Calculated properties

compound, symmetry, system, method, remark, substitution energy [eV]
CoSn2, I4/mcm, "Pb substituting for Sn, 1 in 16", r2SCAN+rVV10, -, 0.59
Ag3 Pd13, Amm2, "Li-on-Pd substitution (Li_Pd) (site 5 of 7), 1-in-26 replacement", DFT (r2SCAN), -, -0.94
Cd2 Pb3 S5, C2/m, "Sb-on-Pb substitution (Sb_Pb) (site 1 of 2), 1-in-9 replacement", DFT (r2SCAN), -, 2.06
ferroelectric lithium tantalate, -, "Se-on-O substitution (Se_O), 1-in-24 replacement", optB86b-vdW, doubtful: it includes the strain energy of another functional's geometry, 5.89
N2 P1 U2, P-3m1, "Se-on-P substitution (Se_P), 1-in-6 replacement", DFT (LDA), doubtful: it includes the strain energy of another functional's geometry, -0.49
Pd3Ag, Cmmm, "Cd substituting for Pd (next to 4 Ag and 8 Pd), 1 in 27", DFT (r2SCAN), -, -1.10
N2 Sc1 Zr1, P4/mmm, "Sb-on-Sc substitution (Sb_Sc), 1-in-8 replacement", DFT-PBEsol, -, 7.11
Hf1 Ni2 Si2, I4/mmm, "Sn-on-Si substitution (Sn_Si), 1-in-10 replacement", PET-MAD-S 1.6 (machine-learned potential), -, 2.16
In1 La1 Sr2 Te4, P2/m, "I-on-Te substitution (I_Te) (next to 2 In, 1 La and 3 Sr), 1-in-16 replacement", DFT (r2SCAN), -, 0.07
1T-HfTe2, P-3m1, "Ga substituting for Hf, 1 in 9", r2SCAN+rVV10, -, 3.01
Ir3 Zr5, P6_3/mcm, "Ru-on-Ir substitution (Ru_Ir), 1-in-12 replacement", DFT-PBEsol, -, 0.90
Mg1 Se1 Te2 Zn2, P3m1, "As-on-Te substitution (As_Te) (next to 3 Mg and 1 Zn), 1-in-18 replacement", DFT (LDA), -, 1.33
Cd2 Hg1 Se2 Te1, Imm2, "Bi-on-Te substitution (Bi_Te), 1-in-5 replacement", hybrid DFT (HSE06), doubtful: it includes the strain energy of another functional's geometry, 2.08
Al7 Zn2, P-31m, "Cd-on-Zn substitution (Cd_Zn), 1-in-6 replacement", DFT-PBEsol, -, 0.36
As1 In6 P5, Pm, "Sn-on-As substitution (Sn_As), 1-in-4 replacement", MACE-MPA-0 (machine-learned potential), -, 1.05
In3Te4, R-3m, "Mg substituting for In (site 2 of 2), 1 in 12", rev-vdW-DF2, doubtful: it includes the strain energy of another functional's geometry, -0.66
ordered LaGa0.5Al2.5, Amm2, "Cd-on-Ga substitution (Cd_Ga), 1-in-4 replacement", AM05, doubtful: it includes the strain energy of another functional's geometry, 0.75
La2Rh4ZnGa3, P-4m2, "Li substituting for Zn, 1 in 4", r2SCAN+rVV10, -, 0.45
beta-zirconium monosilicide, -, "Ge-on-Si substitution (Ge_Si), 1-in-12 replacement", optB88-vdW, doubtful: it includes the strain energy of another functional's geometry, 0.27
rock-salt zirconium monocarbide, -, "Mo-on-Zr substitution (Mo_Zr), 1-in-16 replacement", rev-vdW-DF2, doubtful: it includes the strain energy of another functional's geometry, 1.95
C7 Si5, Pmm2, "P-on-Si substitution (P_Si) (site 4 of 5), 1-in-20 replacement", PET-OMAD-S (machine-learned potential), -, 1.18
Ag1 Ge4 Ni3 Y2, C222, "La-on-Y substitution (La_Y), 1-in-6 replacement", DFT (r2SCAN), -, 0.00
pyrochlore Lu2Ru2O7, -, "Pb-on-Ru substitution (Pb_Ru), 1-in-8 replacement", TM, doubtful: it includes the strain energy of another functional's geometry, 0.34
CaP, P-62m, "As substituting for P (site 2 of 2), 1 in 36", PET-OMat-S (machine-learned potential), -, 0.11